DFT results

hexagonal ordered Hf0.5Ti0.5N (P63/mmc, No. 194), neutral nitrogen interstitial, 32-site supercell, all Δμ = 0 relative to the elemental phases by rev-vdW-DF2 (remark: doubtful: it includes the strain energy of another functional's geometry) => ΔE_f 3.49 eV
tetragonal TaW5Mo2 (I4/mmm, No. 139), neutral molybdenum vacancy, 32-site supercell, all Δμ = 0 relative to the elemental phases by r2SCAN => ΔE_f 4.37 eV
(100)-oriented monoclinic Ca2Rh2Sb surface (C2/c, No. 15), 19.2 Å thin film by MACE-MPA-0 (machine-learned potential) => surface energy 0.91 J m-2
(001)-oriented orthorhombic RuGa2 surface (Fddd, No. 70), 10.8 Å thin film by PBEsol => work function Φ 4.46 eV
rhombohedral CdZn3Sn2O8 (R-3m, No. 166), neutral tin vacancy, 28-atom host supercell by vdW-DF-C09 => calculated energy gap between occupied and unoccupied states 0.000 eV
(100)-oriented tetragonal Zr2TaSi2 surface (P4/mbm, No. 127), 13.7 Å thin film by vdW-DF-C09 (remark: doubtful: it includes the strain energy of another functional's geometry) => surface energy 3.04 J m-2
triclinic Au2GeBi2 (P-1, No. 2) by SevenNet-l3i5 (machine-learned potential) => polycrystalline shear modulus in the Voigt-Reuss-Hill approximation 8.05 GPa, Hill Young's modulus E_H 23.02 GPa, ν (Hill average) 0.430, aggregate compressional wave velocity V_P 2.345 km s⁻¹, transverse acoustic velocity v_T in polycrystalline form 0.823 km s⁻¹, Debye temperature from elastic constants 95.62 K
cubic AgZn4In (F-43m, No. 216), substitutional gallium impurity at the zinc site, substitution level 1/16 by HSE06 (remark: doubtful: it includes the strain energy of another functional's geometry) => substitution energy E_sub 0.21 eV
stishovite (SiO2) (P42/mnm), (110) surface, 8.9 Å film by HSEsol (remark: doubtful: it includes the strain energy of another functional's geometry) => surface energy 1.61 J m-2 [observed: SiO2 (amorphous): mean surface energy 0.26 J/m² (siloxane (Si-O-Si) surface)]
monoclinic In4GaAl3N8 (Pm, No. 6), substitutional scandium impurity at the indium site (site 2 of 4), substitution level 1/8 by r2SCAN => unit-cell parameter a 7.870 angstrom, lattice parameter b 3.304 angstrom, length of lattice vector c 7.949 angstrom, mean dopant–neighbour distance over the 4 closest atoms 2.108 angstrom, ΔV/V (per-atom volumes) -0.493 %
beta-CdC2O4, substitutional silicon impurity at the carbon site, substitution level 1/8 by MACE-MPA-0 (machine-learned potential) => substitution energy E_sub -1.19 eV
Zr2CoNiSb2 (I-42d), (110) surface, 4.3 Å film by MACE-MPA-0 (machine-learned potential) => surface energy 1.49 J m-2
(001)-oriented β-LiAlH4 surface, 13.0 Å thin film by r2SCAN => ionisation energy 6.85 eV
tetragonal CeRu2P2 (I4/mmm, No. 139), neutral ruthenium vacancy, 25-site supercell, all Δμ = 0 relative to the elemental phases by r2SCAN-L (remark: doubtful: it includes the strain energy of another functional's geometry) => ΔE_f 1.04 eV
BaPb2SrO4 (Cmmm) by r2SCAN+rVV10 => atomic volume 18.0 Å³ per atom
hexagonal Pt3In2 (P63/mmc, No. 194), substitutional magnesium impurity at the indium site (site 1 of 3), substitution level 1/16 by HSE06 => DOS within ~0.4 eV of E_F 0.195 states/eV per atom
BiSF (P63mc), (11-20) surface, 6.0 Å film by r2SCAN+rVV10 => surface energy 0.59 J m-2
D022 NbPd3 (I4/mmm), Hf substituting for Pd (site 1 of 2), 1 in 27 by HSE06 => DOS within ~0.4 eV of E_F 0.390 states/eV per atom
β-TcCl3, 2D form, 1 monolayer by rVV10 => DOS within ~0.2 eV of E_F 1.163 states/eV per atom
RbZnP (P-6m2) by HSE06 => unit-cell parameter a 4.108 angstrom, length of lattice vector c 5.460 angstrom, ρ_calc 3.784 g cm⁻³, mean distance to the closest neighbouring atom 2.787 angstrom, minimum interatomic distance 2.372 angstrom
(101)-oriented tetragonal V2MoRu3 surface (P4/mmm, No. 123), 11.1 Å thin film by PBEsol => net magnetization 0.11 μB/atom
ScSe2, substitutional titanium impurity at the scandium site in a sheet, substitution level 1/12 by HISS => electron affinity 4.80 eV
monoclinic Sr3Cu2Sn4 (C2/m, No. 12) by PET-MAD-S 1.6 (machine-learned potential) => bulk modulus 42 GPa
Mn4Co3Ni (P4/mmm) by LDA => DOS within ~0.2 eV of E_F 0.812 states/eV per atom, near-E_F spin polarization 66.65 %, max. atomic spin moment m_s 3.405 μ_B